First-principles data

compound  symmetry  case  functional  remark  result
ordered AgInSe0.75S1.25  P1  -  WC  -  hole conductivity effective mass (directional harmonic mean) 0.214 m₀
Au2Sb  P63/mmc  -  hybrid DFT (HSE06)  -  near-Fermi-level density of states (DOS, window half-width ≈ 0.2 eV) 0.271 states/eV per atom
Fe5Zn  Cmmm  (010) surface, 17.8 Å film  DFT-PBEsol  -  γ_surf 2.98 J m⁻²
BaPtZn  P6_3/mmc  neutral barium vacancy, 24 atoms per supercell, pure elements as reference  hybrid DFT (HSE06)  doubtful: it includes the strain energy of another functional's geometry  formation enthalpy 2.78 eV
Ti3MoAlCo  Amm2  -  DFT-PBEsol  -  V/N 14.6 Å³ per atom
GaMg3  Pm-3m  (1 1 1) surface plane, 12.4 Å thick  DFT (r2SCAN)  -  mean nearest-neighbour distance 3.011 angstrom; slab thickness d between the centres of the outermost atoms 10.11 angstrom; minimum distance between any two atoms 2.980 angstrom
F6NiSn  R-3  -  DFT (r2SCAN)  -  maximum local spin moment 1.773 μB
CSScY  R3m  zirconium on the yttrium site, on 1 of 13 sublattice sites  PET-MAD-S 1.6 (machine-learned potential)  -  ΔE_sub -0.51 eV
Cd6STe5  P3m1  -  HISS  -  calculated widest band gap in the vicinity of the Fermi level 1.514 eV; calculated energy of the lowest unoccupied state relative to the highest occupied state 1.514 eV
Ru2Ni3Cu2  R3m  (11-20) surface, 3.9 Å film  DFT (r2SCAN)  -  calculated E_gap 0.00 eV
Ag3NO3Se  R3c  -  DFT-PBEsol  -  calculated widest band gap in the vicinity of the Fermi level 0.638 eV; calculated energy of the lowest unoccupied state relative to the highest occupied state 0.638 eV
dicobalt diphosphate  C2/m  (1 1 0) surface plane, 5.0 Å thick  HSE12  -  ionization potential 8.26 eV
MgIrLiZn  F222  -  DFT-PBEsol  doubtful: the cell and its end members may not have kept one structure  alloy formation enthalpy from the I4/mmm parent compounds MgIrZn2 and MgIrLi2 -49.62 meV/atom
CrMn3S6  R-3  neutral fluorine at an interstitial site, 30 atoms/cell  DFT-PBEsol  -  near-Fermi-level density of states (DOS, window half-width ≈ 0.4 eV) 0.561 states/eV per atom; near-E_F spin polarization -18.00 %; total spin magnetic moment of the cell 15.74 μB; maximum local spin moment 2.614 μB
Co2Ga3Sc  Cmcm  -  WC  -  V/N 14.5 Å³ per atom
B2CoIrSr  I-4m2  (1 0 0) surface plane, 5.6 Å thick  DFT (LDA)  -  near-Fermi-level density of states (DOS, window half-width ≈ 0.2 eV) 0.589 states/eV per atom